Computed values

r²SCAN predicts that AuFe2Ni3 in P4/mmm, no. 123 (remark: doubtful: it relaxed to a cell whose proportions differ from the given one's by over 8%) has an elastic modulus C13 of 181.5 GPa, an elastic modulus C33 of 190.9 GPa, an elastic modulus C44 of 90.95 GPa, a largest local magnetic moment (spin contribution) of 3.148 Bohr magnetons, a polycrystalline Poisson's ratio ν (Hill average) of 0.402 and a polycrystalline longitudinal elastic wave velocity vl of 4.640 km/s.

PBEsol predicts that N2TaY in R-3m, no. 166 has an elastic modulus C13 of 179.9 GPa, an elastic modulus C33 of 431.2 GPa, an elastic modulus C44 of 191.0 GPa, a direction-averaged ωp of 6.088 eV, an in-plane Drude plasma frequency of 6.506 eV and an unscreened plasma frequency along c of 5.153 eV.